At the SevenNet-0 (machine-learned potential) level, cubic KVCl6 (space group F-43m, cubic) shows a lowest optical-branch frequency at the BZ center (negative for an imaginary mode) of 19.44 1/cm.
At the DFT (PBEsol) level, tetragonal Cu2NiSn (space group P4/mmm, tetragonal) (under uniaxial strain of -4.5% in the [110] direction) shows a lowest optical-branch frequency at the BZ center (negative for an imaginary mode) of 117.5 1/cm.
According to DFT (r2SCAN), Sr2CuH6 (space group P-3m1) has a lowest optical-branch frequency at the BZ center (negative for an imaginary mode) of 129.1 1/cm.
At the MACE-MPA-0 (machine-learned potential) level, monoclinic FeNi8Cu2 (space group C2/m, monoclinic) shows a lowest optical-branch frequency at the BZ center (negative for an imaginary mode) of 135.3 1/cm.
At the PET-OMat-S (machine-learned potential) level, rhombohedral Ca4HgSn2 (space group R-3m, rhombohedral) shows a lowest optical-branch frequency at the BZ center (negative for an imaginary mode) of 48.22 1/cm.
According to DFT (PBEsol), orthorhombic CrTiH5 (space group Immm, orthorhombic) has a lowest optical-branch frequency at the BZ center (negative for an imaginary mode) of -831.6 1/cm.
According to MACE-MPA-0 (machine-learned potential), tetragonal MgMn4S4Te (space group I-4m2, tetragonal) has a lowest optical-branch frequency at the BZ center (negative for an imaginary mode) of 41.52 1/cm.
At the PET-OMat-S (machine-learned potential) level, tetragonal MgCoAu2B (space group P4/mmm, tetragonal) shows a lowest optical-branch frequency at the BZ center (negative for an imaginary mode) of -46.13 1/cm.